HSE06 predicts that HfPtRuSi2 (100) (I-4m2) (5.9 Å thick layer) (remark: doubtful: it includes the strain energy of another functional's geometry) has a specific surface energy of 2.33 J m-2.
HSE12s gives CNNb2 (110) (Cmc21) (12.4 Å thick layer) (remark: doubtful: it includes the strain energy of another functional's geometry) a specific surface energy of 2.74 J m-2.
rMS-RPBEl gives NiPd2Sn4 (10-11) (R-3m) (14.4 Å thick layer) (remark: doubtful: it includes the strain energy of another functional's geometry) a specific surface energy of 0.79 J m-2.
SevenNet-l3i5 (machine-learned potential) gives CoRuY2 (110) (Fm-3m) (14.1 Å thick layer) a specific surface energy of 0.95 J m-2.
r2SCAN+SOC gives BaLi2SiTe4 (100) (I-42m) (3.7 Å thick layer) (remark: doubtful: it includes the strain energy of another functional's geometry) a specific surface energy of 0.33 J m-2.
PET-OMAD-S (machine-learned potential) predicts that the (110) surface of LaPtAuGa2 (P4/nmm) (6.6 Å film) has a specific surface energy of 1.02 J m-2.
PET-MAD-S 1.6 (machine-learned potential) predicts that thallium aluminum molybdate (10-10) (P-3m1) (4.8 Å thick layer) has a specific surface energy of 1.94 J m-2.
HSE06 predicts that the (001) surface of AgAl (P21/m) (6.6 Å film) (remark: doubtful: it includes the strain energy of another functional's geometry) has a specific surface energy of 0.78 J m-2.
LDA predicts that the (010) surface of In3Ga2As4Sb (Cm) (6.4 Å film) (remark: doubtful: it includes the strain energy of another functional's geometry) has a specific surface energy of 0.70 J m-2.
PBEsol+D3(BJ) predicts that beryllium diphosphide (001) (P21/c) (10.3 Å thick layer) (remark: doubtful: it includes the strain energy of another functional's geometry) has a specific surface energy of 1.53 J m-2.
MACE-MPA-0+D3(BJ) (machine-learned potential) gives the (010) surface of CuAlSeTe (Cc) (4.1 Å film) a specific surface energy of 0.48 J m-2.
MACE-MPA-0 (machine-learned potential) predicts that Al8Ir2W (001) (Immm) (5.5 Å thick layer) has a specific surface energy of 1.74 J m-2.
PBEsol gives CN3Ti3V (11-20) (R3m) (4.4 Å thick layer) a specific surface energy of 3.20 J m-2.
LDA gives the (010) surface of NpPt (Cmcm) (15.4 Å film) a specific surface energy of 1.40 J m-2.
MACE-MPA-0 (machine-learned potential) predicts that Al2Pt5Y (100) (I4/mmm) (8.1 Å thick layer) has a specific surface energy of 1.47 J m-2.
PET-OMat-S (machine-learned potential) predicts that FeGeHf (100) (I4/mmm) (5.6 Å thick layer) has a specific surface energy of 1.93 J m-2.